DFT results

Task: estimate the PBE0-D3(BJ) result for the gas-phase reaction Sn(vinyl)4 → Sn(vinyl)3 + vinyl (remark: not checked against measurements).
Answer: enthalpy of bond dissociation at 298 K 306.3 kJ mol⁻¹ and ΔS of reaction at T = 298 K and p = 1 bar 173 J/(mol K)

Task: estimate the r2SCAN with HSE06 band edges result for gadolinium incorporated on the gallium sublattice (Gd_Ga) in CuAu-I Ga₀.₅Al₀.₅As (atomically ordered alloy, growth limit most favourable to defect formation, gadolinium and gallium chemical potentials of -3.61 and -0.9 eV, respectively, measured from the elements) (remark: the guest's 4f shell is frozen; not checked against measurements).
Answer: defect formation energy at the valence band maximum (q = 0) 2.22 eV and formation energy with the Fermi level at midgap 2.22 eV